Calculated properties

Crystal & Case & Functional & Remark & Vacuum level at the polarization's positive face minus that at its negative face [eV] \\
\hline
a free-standing (011) film of 8 cation layers cut from polar orthorhombic (Pca21) ZrO2 & polar axis c, 1×2 cell, with 1 × (F⁻ added on the positive face and O replaced by F on the negative face) per 76 Å² cell & LDA on r2SCAN+rVV10 geometries & not checked against measurements; it may have no barrier to the lower form; only metastable & -0.09 \\
freestanding (0001)-oriented film of wurtzite ZnO (P63mc, 6 cation layers thick) & NH$_2$⁻/H⁺ adsorbed on the positive/negative polar surface, 4 of each per 2×2 supercell of area 36 Å² & PBEsol on r2SCAN+rVV10 geometries & not checked against measurements; some molecules are loosely bound and turn easily; sensitive to the arrangement of H & -0.09 \\
freestanding Hf$_{0.5}$Zr$_{0.5}$O$_2$ membrane with (111) faces and 3 cation layers, derived from the polar oIII polymorph (Pca2_1) & polarization along c, alternating Hf and Zr planes, 4 O per 45 Å² cell on each surface replaced by 2 F each & LDA on r2SCAN+rVV10 geometries & not checked against measurements; it may have no barrier to the lower form; only metastable & -0.62 \\
freestanding (0001)-oriented film of wurtzite GaN (P63mc, 6 cation layers thick) & OH⁻/H⁺ adsorbed on the positive/negative polar surface, 3 of each per 2×2 supercell of area 35 Å² & PBEsol on r2SCAN+rVV10 geometries & not checked against measurements; sensitive to the arrangement of H & 0.85 \\